Computed values

| formula | system | functional | remark | ⁶⁷Zn NMR quadrupolar coupling parameter C_Q [MHz] |
|---|---|---|---|---|
| amorphous Ga-Zn oxide (Ga:Zn = 1:5) | Zn atom (bonded to 4 O; 3.40 Å from the defect) at an O vacancy (charge +2; the missing O was bonded to 4 Zn; nearest metals Zn at 2.1 Å, Zn at 2.4 Å, Zn at 2.6 Å, Zn at 3.0 Å and Ga at 3.2 Å) | HSE06 on r2SCAN geometries | such values missed their lab check; a learned potential made the glass; includes a lasting rearrangement of the glass | 29.6 |